Calculated properties

- TiRhCoCd (F-43m, no. 216): GGA-PBEsol calculated band gap 0.0 eV
- TaGe2 (Pnma, no. 62), under uniaxial strain of +1.5% in the [100] direction, other dimensions fixed: HISS calculated band gap 0.0 eV; vs measured: unstrained TaGe2 (phase not stated): band gap 0 eV (metallic, no gap)